Crystal  System  Method  Remark  Result
hydroxylated α-cristobalite SiO2(101) (single silanols, 4.9 OH/nm²)  band of the O-H stretch of weakly hydrogen-bonded OH bonded to Si (2 modes per cell) at the reacting site before the step O-H* + Mo(NtBu)2(NMe2)2 → O-Mo(NtBu)2(NMe2)* + HNMe2, 1.6 nm² cell  PBEsol  not checked against measurements; rough, from few k-points  infrared intensity (per cell, summed over both in-plane directions) 1100 km/mol
Si(100)-(2×1):H with one H bonded to each Si of every dimer  band of the rock of CH3 bonded to N (the 2nd highest in wavenumber of 3 such; 2 modes per cell) at the reacting site after the step Si-H* + HfCp(NMe2)3 → Si-Hf(C5H5)(NMe2)2* + HNMe2, 1.2 nm² cell  PBEsol  not checked against measurements; the product may have lower forms  infrared intensity (per cell, field normal to the surface) 2.3 km/mol
β-Si3N4(0001) with surface densities of 6.0 nm⁻² for NH2 and 6.0 nm⁻² for NH  band of the antisymmetric N-H stretch of weakly hydrogen-bonded NH2 bonded to Hf and Si (one mode per cell) at the reacting site before the step N-HfCl3* + NH3 → N-HfCl2(NH2)* + HCl (earlier: HfCl4 binds at N-H and loses Cl as HCl), 1.5 nm² cell  r2SCAN+rVV10  not checked against measurements  infrared intensity (per cell, field normal to the surface) 10 km/mol